Calculated properties

Calculations on C16H15BrN2OS2 [P-1] with r2SCAN+rVV10 yield an effective mass of holes at 3° to the a-axis of 6.8 m_e and an effective mass of holes at 12° to the c-axis of 48 m_e.

With r2SCAN+rVV10, we obtain for TiF4 [P-1] an effective mass of holes at 5° to the c-axis of 5.1 m_e, a hole mass mh at 12° off the b-axis of 20 m_e and a mh* (6° from a*) of 32 m_e.